First-principles data

[r2SCAN] CoCr2Se4 (space group C2/m), (110) face, 6.8 Å film: net magnetization = 1.00 Bohr magnetons per atom
[r2SCAN+rVV10] TaMnFeSn (space group F-43m), (110) face, 8.6 Å film: net magnetization = 1.23 Bohr magnetons per atom
[r2SCAN] MnPd4 (space group I4/m), (110) face, 12.9 Å film (remark: not the ground state): net magnetization = 1.07 Bohr magnetons per atom
[HSE06] K2RuCl4Br2 (space group I4/mmm), (101) face, 11.4 Å film: net magnetization = 0.22 Bohr magnetons per atom
[PBEsol] Na2ZnCuF6 (space group Amm2): net magnetization = 0.10 Bohr magnetons per atom
[r2SCAN+rVV10] ScMnPt2 (space group I4/mmm): net magnetization = 1.12 Bohr magnetons per atom
[rVV10] MnS5F (space group P1): net magnetization = 0.50 Bohr magnetons per atom
[PBEsol] MgMnIn4S8 (space group R3m) (remark: doubtful): net magnetization = 0.35 Bohr magnetons per atom
[LDA] Co2AlSi (space group Fm-3m), (110) face, 7.9 Å film: net magnetization = 0.00 Bohr magnetons per atom
[LDA] beta-RbCrCl3 (space group C2/m) (remark: not the ground state): net magnetization = 0.80 Bohr magnetons per atom
[PBEsol] MoCo5 (space group P-62m): net magnetization = 0.62 Bohr magnetons per atom
[r2SCAN] Co3Al (space group Fm-3m): net magnetization = 1.23 Bohr magnetons per atom